DFT results

Ag3Ga2P3 (space group P63) by r2SCAN+rVV10 -> formation energy -0.03 eV per atom
MoO3Sn (space group P21/c) by r2SCAN+rVV10 -> formation energy -1.85 eV per atom
Co7H (space group R-3m) by r2SCAN meta-GGA -> formation energy 0.03 eV per atom
HfPZn (space group P21/m) by r2SCAN+rVV10 -> formation energy -0.88 eV per atom
BaGaN2Ti5 (space group P4/mmm) by r2SCAN meta-GGA -> formation energy -0.82 eV per atom
3C-CSi (space group F-43m) by r2SCAN+rVV10 -> formation energy -0.32 eV per atom [experiment: formation enthalpy -65.3 kJ/mol (β, cubic, 298 K)]
FLa3O4 (space group Cmcm) by r2SCAN meta-GGA -> formation energy -3.80 eV per atom
B2Mg5 (space group R-3m) by r2SCAN meta-GGA -> formation energy 0.14 eV per atom
Be4Ga2Ge3N10Si (space group C2) by r2SCANh -> formation energy -0.84 eV per atom
Tl4TiO4 (space group P21/c) by r2SCAN+rVV10 -> formation energy -1.60 eV per atom
Cu4InY (space group F-43m) by r2SCAN meta-GGA -> formation energy -0.30 eV per atom
CuSnW2 (space group P3) by r2SCAN meta-GGA -> formation energy 0.07 eV per atom